interstitial O near the interface of amorphous Hf0.5Zr0.5O2 on amorphous SiO2 (4.0 Å into the amorphous Hf0.5Zr0.5O2 from interface 1, bonded to 3 Hf + 1 O at charge +2, bonded to 1 Hf + 1 Si at charge -2) was studied in DFT-HSE06 (remark: one site in one model; shallow levels aren't counted; includes a wider rearrangement of the stack; a charge that is stable in HSE06 wasn't tried in r2SCAN; the defect moves or rebonds away from this site; its depth differs with its charge), where its stable charge state q at EF = EV (amorphous Hf₀.₅Zr₀.₅O₂) equals 2 e and its charge state of lowest formation energy at the conduction band minimum of amorphous Hf₀.₅Zr₀.₅O₂ equals -2 e.
The complex formed by scandium replacing hafnium and fluorine replacing oxygen (Sc_{Hf}–F_{O}) in m-hafnia (charge +1, spin 1/2, on the O site with 3 Hf at a mean 2.08 Å, about C1 symmetry, nucleus: Sc with 6 O at 2.09 to 2.21 Å and 1 F at 2.19 Å, part of the defect, 2.16 Å from the atom with the most spin) was studied in PBEsol on HSE06 geometries (remark: transition-metal guests' couplings missed their lab check), where its scandium-45 isotropic hyperfine constant equals -6.84 MHz and its anisotropic hyperfine constant b of ⁴⁵Sc (A∥ = a + 2b) equals 0.15 MHz.
An O atom (bonded to 3 Ga; 2.42 Å from the defect) at an O vacancy (charge 0; the missing O was bonded to 3 Ga; nearest metals Ga at 1.4 Å, Ga at 1.9 Å, Ga at 2.7 Å, Zn at 3.2 Å and Ga at 3.5 Å) in amorphous ternary oxide containing gallium and zinc in a mole ratio of 2 to 1 was studied in HSE06 on r2SCAN geometries (remark: such values missed their lab check; a learned potential made the glass), where its NQCC C_Q for ¹⁷O equals 5.26 MHz.
Within rev-vdW-DF2, an ordered monolayer of the aminosilane C15H33NSi (O-H* + R-SiMe2(NMe2) → O-SiMe2R* + HNMe2, R = undec-10-enyl) on (0001)-oriented α-Al₂O₃ with a hydroxylated surface (15.3 bridging OH sites/nm²) (2.04 × 10¹⁴ molecules/cm², 2 per cell) is found to have a number of gauche dihedrals in the tail chains of 1 per cell, an average number of bonds between adsorbate and surface, Nb of 1 per molecule and a mean bonding distance between silicon in the molecule and oxygen in the surface of 1.67 Å.